Computed values

the aqueous cleavage of the Si-O bond of Si(C6H5)(OH)2-OSiH3 (a cluster model of a low-k film or a silane's monolayer) by HF with H3O⁺, 3 further explicit waters, etchant at 1 mol/L, its parts already together, associative path by LC-ωPBE-D3(BJ)/SMD//B3LYP-D4 (remark: this method missed its lab check) -> free energy of adduct intermediate IM3 with respect to the isolated reactants at 25 °C 40.2 kJ/mol, Gibbs free energy change from the separated reactants to the product complex at 25 °C 8.4 kJ/mol